Computed values

| Compound | Space group | System | Functional | Volume per atom [Å^3/atom] |
|---|---|---|---|---|
| IrAgK₂H₆ | P3̄m1 | - | hybrid DFT (HSE06) | 15.6 |
| ordered Ga₀.₇₅Al₀.₂₅Sb | Amm2 | - | hybrid DFT (HSE06) | 29.0 |
| Ga₆HfSc | P4/mmm | - | SOGGA | 16.3 |
| Pt3TeSSe4 | P3m1 | -1% biaxial strain in the (0001) plane | rVV10 | 22.0 |